Compound & Method & Theoretical difference between the direct and fundamental band gaps (LAK) [eV] \\
\hline
α-copper indium diselenide & LAK & 0.00 \\